The 3d core orbital of tin in Cu3Sn3S8 (R-3m) (reference: white tin, in space group 141) was studied in r2SCAN meta-GGA, where its EB referred to the Fermi level equals 485.91 eV, its core-level shift (CLS) equals 1.01 eV, its initial-state CLS equals 0.48 eV and its relaxation contribution to the binding energy shift equals 0.52 eV. Within r2SCAN meta-GGA, the Ti 2p core level of La3TiSb5 (P63/mcm) (reference: titanium, in space group 194) is found to have an EB referred to the Fermi level of 454.53 eV, a core-level shift (CLS) of 0.73 eV, an initial-state CLS of 0.83 eV and a relaxation contribution to the binding energy shift of -0.10 eV.